Simulation summary

Y3IrNi2Al3 (space group P-62m), (10-10) surface, 18.1 Å film
functional: r2SCAN-L
DOS within ~0.2 eV of EF: 0.866 states/eV per atom

zirconium niobium chromium carbide ZrNb2CrC4 (space group R3m, rhombohedral), (11-20)-oriented surface, 4.7 Å film
functional: PBEsol
DOS within ~0.2 eV of EF: 0.504 states/eV per atom
degree of spin polarisation around EF: 2.43 %
largest atomic spin magnetic moment: 0.323 μB

TiCu2, (10-10) film, about 7 Å thick
functional: r²SCAN
DOS within ~0.2 eV of EF: 0.950 states/eV per atom

(010) intermetallic Rh3Zn2Al surface (space group Cmmm, orthorhombic), 6.3 Å film
functional: r²SCAN
DOS within ~0.2 eV of EF: 0.551 states/eV per atom